Computed values

1. CuPtRuSi (No. 216): r2SCAN meta-GGA reflectance at 450 nm 52 %, reflectance at 550 nm 45 %, reflectance at 633 nm 51 %, reflectance at 650 nm 51 %
2. GaInRh (No. 62): r2SCAN meta-GGA reflectance at 450 nm 48 %, reflectance at 550 nm 48 %, reflectance at 633 nm 49 %, reflectance at 650 nm 49 %
3. MgPt4Ga2Al (R-3m): r2SCAN meta-GGA reflectance at 450 nm 47 %, reflectance at 550 nm 55 %, reflectance at 633 nm 59 %, reflectance at 650 nm 63 %
4. Cu6TlS4 (No. 139): r2SCAN meta-GGA reflectance at 450 nm 26 %, reflectance at 550 nm 28 %, reflectance at 633 nm 30 %, reflectance at 650 nm 30 %